Simulation summary

amorphous InGaZnO4 (a-InGaZnO4), In atom (bonded to 5 O; 2.57 Å from the defect) at interstitial H (charge +1; as a hydroxyl; nearest metals Ga at 2.4 Å, In at 2.6 Å, Ga at 2.8 Å, Ga at 2.9 Å and Zn at 3.0 Å) by DFT (r2SCAN) (remark: not checked against measurements; a learned potential made the glass; includes a lasting rearrangement of the glass; without the cell's charged background, about 0.2 eV higher per unit of positive charge; with the core hole its sign may differ) → initial-state In 1s core-level binding energy shift relative to the In average in the defect-free film -0.07 eV, initial-state ΔBE(In 1s) vs. the same atom without the defect 0.26 eV